formula  system  functional  remark  electric quadrupole coupling constant C_Q of the O-17 nucleus [MHz]
melt-quenched amorphous InGaZnO4 (quench rate 3 K/ps)  O atom (bonded to 2 In, 1 Ga and 1 Zn; 3.27 Å from the defect) at interstitial H (charge -1; as a hydroxyl; nearest metals Ga at 2.6 Å, Ga at 2.6 Å, Zn at 3.1 Å, Zn at 3.1 Å and Zn at 3.2 Å)  LAK on r2SCAN geometries  such values missed their lab check; a learned potential made the glass; metals trap two of the electrons, and in HSE06 such forms are almost never as stable as charge +1; includes a lasting rearrangement of the glass  3.63